HfMnRhFe in P4222
functional: r2SCAN
calculated electronic band gap: 0.00 eV